Calculated properties

## a-InGaZnO₄ obtained at a quenching rate of 270 K ps⁻¹, O atom (bonded to 1 In, 1 Ga and 1 Zn at 1.84 to 2.14 Å), sample 4, generated by quenching, no defect introduced
r2SCAN results
remark: such values missed their lab check; a learned potential made the glass
quadrupole coupling C_Q of ¹⁷O: 4.11 MHz
field-gradient asymmetry η: 0.18